Formula; System; Method; Remark; Result
thermal ALD recipe for RuAl with RuCl4 dosed before Al(CH3CH(CH2)CH3)3 on (110)-oriented, Al/Ru-terminated RuAl; doses: 10 Pa for 2 s then 100 Pa for 10 s, with 5 s purges; a mean-field microkinetic model on RPBE//rev-vdW-DF2 (worse than guessing on published processes); "this model missed its lab check; growth from the precursor alone may be false; no growth of RuAl; that may be false, as this functional puts deposition too far uphill; a gap in growth may be false, as a full layer can jam in the model"; "net areal density of Al atoms added per cycle at 200 °C 0.00 atoms/nm²; net areal density of Ru atoms added per cycle at 200 °C 0.00 atoms/nm²; net areal density of Al atoms added per cycle at 300 °C 0.00 atoms/nm²; net areal density of Ru atoms added per cycle at 300 °C 0.00 atoms/nm²; net areal density of Al atoms added per cycle at 400 °C 0.00 atoms/nm²; net areal density of Ru atoms added per cycle at 400 °C 0.078 atoms/nm²"
thermal ALD of ZrAl3 on Al-terminated D023-ZrAl3(110) from Zr(CH3O)(MeCp)2(CH3), then Al(CH3)3, then H2; doses: 10 Pa for 2 s then 100 Pa for 10 s then 100 Pa for 10 s, with 5 s purges; a mean-field microkinetic model on rev-vdW-DF2 (worse than guessing on published processes); "this model missed its lab check; the model has no sink for the precursor's carbon, so any that stays limits growth; no growth of ZrAl3, with solid C favoured; that may be false, as this functional puts deposition too far uphill"; "net areal density of Al atoms added per cycle at 300 °C 0.00 atoms/nm²; net areal density of Zr atoms added per cycle at 300 °C 0.00 atoms/nm²"
thermal ALD of NiAl on Al-terminated NiAl(100) from Ni(Me-amd)2, then AlH(CH3)2; doses: 10 Pa for 2 s then 100 Pa for 10 s, with 5 s purges, Me-amd: N,N'-dimethylacetamidinate; a mean-field microkinetic model on r2SCAN+rVV10//rev-vdW-DF2 (worse than guessing on published processes); "this model missed its lab check; growth from the precursor alone may be false; the precursor already loosens a ligand as it lands; the model has no sink for the precursor's carbon, so any that stays limits growth; saturation is unsure, as dense layers rebuild the surface; unlimited, CVD-like growth from an endless supply of gas, off the film's composition, with solid AlN favoured; the co-reactant alone keeps depositing its own metal"; "net areal density of Al atoms added per cycle at 200 °C 2600 atoms/nm²; net areal density of Ni atoms added per cycle at 200 °C 1.1 atoms/nm²"